crystal, symmetry, method, largest clamped Pockels coefficient r [pm/V], largest clamped n³r [pm/V], largest clamped n³r over the permittivity along the field [pm/V]
AgNbO3, R3c, "at 0 K, r2SCAN", 34.49, 493.9, 12.53